Computed values

Calculations on Mg5STe2Se2 in Cm with GGA-PBEsol yield a hole mass (harmonic mean over directions) of 0.615 m_e and an energy of mixing from Mg5SSe4 and Mg5STe4 in the Imm2 structure of 8.481 meV/atom.

With MACE-MPA-0 (machine-learned potential), we obtain for RuCoZn6 in Pmm2, #25 a volume of 14 Å³ per atom.

Calculations on Co2PdNi6 in C2/m, #12 with LDA (remark: doubtful: it includes the strain energy of another functional's geometry) yield a formation energy of 0.0 eV per atom.

With GGA-PBEsol, we obtain for Pd3Au2SnAs2 in Cm, #8 a formation energy of -0.2 eV per atom.

Calculations on the (110) Ti5WCo4 surface in P4/mmm, #123 (d_slab = 6.4 Å) with r²SCAN yield a mean distance to the nearest neighbour of 2.492 Å, a distance between the film's outermost nuclei of 4.442 Å and a shortest distance between two atoms of 2.368 Å.

With rev-vdW-DF2, we obtain for ordered SnSe0.5S0.5 in Pm, #6 a volume of 26 Å³ per atom.

With GGA-PBEsol, we obtain for TaMn2Co3 in Cmmm a volume of 12 Å³ per atom.

Calculations on Fe2Co3 in P3m1, #156 with AM05 yield a density of states within about 0.4 eV of the Fermi level of 1.533 states/eV per atom, a spin polarisation near the Fermi level of 1.24 % and a largest spin moment on one atom of 1.910 μB.